DFT results

At the r2SCAN + spin-orbit coupling level, Mn₅V₆Ge [Immm, orthorhombic] shows a magnetocrystalline anisotropy K of 0.060 MJ/m³ and a magnetocrystalline anisotropy energy of 0.0055 meV per magnetic atom.
At the r2SCAN + spin-orbit coupling level, HfFeNiAl [F-43m] shows a magnetocrystalline anisotropy K of -0.94 MJ/m³ and a magnetocrystalline anisotropy energy of -0.33 meV per magnetic atom.
At the r2SCAN + spin-orbit coupling level, AlVB₄ [P6/mmm, hexagonal] shows a magnetocrystalline anisotropy K of 0.0037 MJ/m³ and a magnetocrystalline anisotropy energy of 0.0011 meV per magnetic atom.
According to r2SCAN + spin-orbit coupling, Ir₃Co₃Mo₂ [Amm2, orthorhombic] has a magnetocrystalline anisotropy K of 1.06 MJ/m³ and a magnetocrystalline anisotropy energy of 0.23 meV per magnetic atom.